Simulation summary

PBE0-D3(BJ)//ωB97X-D3(BJ) run on the gas-phase dissociative electron attachment e⁻ + RuF(CO)2 → Ru(CO)2 + F⁻ (remark: not checked against measurements) finished: thermochemical threshold at 0 K = 1.56 eV
r²SCAN run on N_O in amorphous In-Ga-Zn-O (In:Ga:Zn = 3:1:1), oxygen position formerly bound to one gallium (1.83 Å) and two indium atoms (2.07, 2.20 Å) (remark: a learned potential made the glass; not checked against measurements, and a related check on crystals missed; a single hole may be bound too weakly; one site in one model) finished: transition level ε(1+/0) measured down from the CBM = 0.52 eV, transition level ε(1+/0) measured from the VBM = 0.62 eV
r²SCAN on r²SCAN+rVV10 geometries run on clean Co(0001) surface, intact adsorbed SiMe3(NMe2), adsorbed at an areal density of 1.19/nm² finished: adsorbate-modified work function = 3.48 eV
r²SCAN + T-matrix and Boltzmann transport run on β-Ga2O3, O vacancy, O site (CN = 3, two octahedral Ga neighbors), charge state 0, defect density 1e20 cm^-3, mean over crystal directions (remark: this method missed its lab check; a lower structure may have been missed; this charge state may not be the stable one) finished: κ_ph at T = 200 K = 22.8 W m-1 K-1, κ_ph at T = 400 K = 11.3 W m-1 K-1, κ_ph at T = 600 K = 7.62 W m-1 K-1
harmonic transition-state theory on optB88-vdW//rev-vdW-DF2 run on Cl atom transfer from adsorbed SiBr3Cl to the Si-terminated C54-TiSi2(111) surface, leaving SiBr3* (remark: the same calculation in rev-vdW-DF2 missed its lab check on barriers) finished: log10 of the forward rate constant in s⁻¹ at 200 °C = 6.4, log10 of the forward rate constant in s⁻¹ at 300 °C = 7.5, log10 of the forward rate constant in s⁻¹ at 400 °C = 8.2, lg(k_rev/s⁻¹) at 300 °C, site-normalised, unit coverages = 0.1, log₁₀ of the surface reaction probability per collision from the gas phase at 300 °C = -4.8
r²SCAN run on amorphous gallium-zinc oxide (1:2 Ga:Zn), O atom (neighbours Ga at 1.85 Å (which has 4 O), Zn at 1.94 Å (4 O), Zn at 2.08 Å (4 O), Zn at 2.24 Å (4 O); 2.65 Å from the defect) at interstitial H (charge -1; as H on metal; nearest metals Zn at 1.6 Å, Zn at 1.7 Å, Zn at 2.9 Å, Ga at 3.0 Å and Zn at 3.2 Å) (remark: not checked against measurements; a learned potential made the glass; usually not the lowest form at this charge; without the cell's charged background, about 0.2 eV higher per unit of positive charge; with the core hole its sign may differ) finished: initial-state O 1s core-level binding energy shift relative to the O average in the defect-free film = 0.10 eV, change in the atom's initial-state O 1s binding energy on introducing the defect = -0.57 eV
transition-state theory on rev-vdW-DF2//r²SCAN+rVV10 run on O-Ru(EtCp)* on amorphous Ta2O5 (4.7 OH nm⁻²) formed from Ru(EtCp)2 and O-H* by EtCpH elimination, H2 adsorbed, cell footprint 1.27 nm², gas pressure set to 10 Pa (remark: not checked against measurements; one patch of a glass that a learned potential made; the adsorbed molecule has a nearly broken bond; the slab has a lower form) finished: log10 of the fractional coverage of physisorbed or chemisorbed intact molecules in equilibrium with the gas at 250 °C, not counting reactions = -7.6
r²SCAN+rVV10 run on polar orthorhombic (Pca21) HfO2 with Gd on 6.25% of the cation sites and compensating vacancies on 1.56% of the O sites, (001) film at +1% biaxial strain, one quasi-random Hf30Gd2O63 cell, single domain, axis 1 the long one and 3 along the polarization as counted from fluorite (remark: not checked against measurements) finished: elastic stiffness C44 = 89 GPa, elastic stiffness C55 = 78 GPa, elastic stiffness C66 = 114 GPa